{"formula": "Cu2Al3", "sg": "P-3m1", "case": "Cd substituting for Cu, 1 in 12", "xc": "DFT-PBEsol", "substitution energy [eV]": 1.9}
{"formula": "Sr1 Te3", "sg": "P-421m", "xc": "r2SCAN+rVV10", "average electron effective mass [m0]": 0.32}
{"formula": "(110) Hf1 Ni1 Rh1 Sn1 surface", "sg": "F-43m", "case": "9.0 Å film", "xc": "DFT-r2SCAN", "electron work function [eV]": 4.2}
{"formula": "HfPd2P2", "sg": "P-3m1", "xc": "PBEsol+DMFT", "calculated electronic band gap [eV]": 0.0}
{"formula": "As1 In1 S4", "sg": "I-4", "case": "Ru at the As position, 1 in 5", "xc": "MS0", "remark": "doubtful: it includes the strain energy of another functional's geometry", "substitution energy [eV]": 1.0}
{"formula": "Bi1 In1 Ti6", "sg": "Amm2", "case": "neutral Ti monovacancy (site 2 of 4), 32-atom cell", "xc": "DFT-HSE06", "density of states N(E) averaged over approximately E_F ± 0.4 eV [states/eV per atom]": 0.817}
{"formula": "CsAuTe", "case": "(001) film, about 14 Å thick, with Rb for the outermost Cs", "xc": "DFT-r2SCAN", "ionisation energy [eV]": 3.9}
{"formula": "Sc2ZrS3", "sg": "P63/mmc", "case": "neutral S vacancy (next to 6 Sc), 36-atom cell, from the pure elements", "xc": "PET-OMat-S (machine-learned potential)", "formation enthalpy [eV]": 3.8}
{"formula": "Fr2 Se3", "sg": "Cc", "case": "neutral Fr monovacancy (7-fold site), 30-atom cell, Se-rich", "xc": "DFT-r2SCAN", "formation enthalpy [eV]": 0.5}
{"formula": "Cd1 Hg1 S1 Se1", "sg": "Cm", "xc": "TM", "remark": "doubtful: it includes the strain energy of another functional's geometry", "heat of formation [eV/atom]": -0.3}
{"formula": "Br2 Cl1 I3 Pt2", "sg": "P1", "xc": "DFT-r2SCAN", "average electron effective mass [m0]": 0.53}
{"formula": "V4Mo", "case": "(0001) film, about 9 Å thick ({111} on the underlying cubic axes), with Nb for the outermost V", "xc": "DFT-HSE06", "calculated electronic band gap [eV]": 0.0}
{"formula": "(100) iridium monoboride surface", "sg": "Cmcm", "case": "10.1 Å film", "xc": "DFT-r2SCAN", "calculated electronic band gap [eV]": 0.0}
{"formula": "InSbO3", "sg": "R-3", "case": "sheet, 3 layers", "xc": "DFT-r2SCAN", "calculated electronic band gap [eV]": 3.5}
{"formula": "C40 TaGe2", "sg": "P6422", "case": "(0001) surface, 11.2 Å film", "xc": "DFT-r2SCAN", "electron work function [eV]": 4.4}
{"formula": "Al8 Cu1 Ir1 Pt2", "sg": "C222", "xc": "DFT-HSE06", "density of states N(E) averaged over approximately E_F ± 0.4 eV [states/eV per atom]": 0.347}
{"formula": "Pd1 Ta5 W4", "sg": "P4/mmm", "case": "neutral Ta monovacancy (next to 4 Pd, 6 Ta and 4 W), 40-atom cell", "xc": "PBEsol+DMFT", "largest long-lived d-shell local moment in the paramagnetic state [Bohr magnetons]": 0.005, "maximum equal-time d-shell moment [Bohr magnetons]": 0.832}
{"formula": "(110) Ni1 Ti4 Zn1 surface", "sg": "P4/mmm", "case": "6.3 Å film", "xc": "DFT-PBEsol", "net magnetic moment μ [μB per atom]": 0.4}
{"formula": "H4 Mg3 O9 Si2", "sg": "P31m", "case": "two-dimensional (2D) nanosheet, 2 layers", "xc": "r2SCAN+D3(BJ)", "cleavage energy [J m-2]": 1.0}
{"formula": "S1 Sc6 Se5", "sg": "C2/m", "xc": "MS-B86bl", "density of states N(E) averaged over approximately E_F ± 0.4 eV [states/eV per atom]": 0.329}
{"formula": "(11-20) As1 Hg1 Sb1 surface", "sg": "P3m1", "case": "9.9 Å film", "xc": "r2SCAN+SOC", "electron affinity [eV]": 4.0}
{"formula": "Nb3Au2", "sg": "I4/mmm", "case": "Ge substituting for Au, 1 in 10", "xc": "DFT-PBEsol", "substitution energy [eV]": 0.1}
{"formula": "La2Pd4Ga3Al", "sg": "C222", "case": "Ni substituting for Pd (site 1 of 3), 1 in 12", "xc": "DFT-r2SCAN", "density of states N(E) averaged over approximately E_F ± 0.4 eV [states/eV per atom]": 0.630}
{"formula": "(311) L12 Fe3Pt surface", "sg": "Pm-3m", "case": "5.5 Å film", "xc": "DFT-r2SCAN", "electron work function [eV]": 4.3}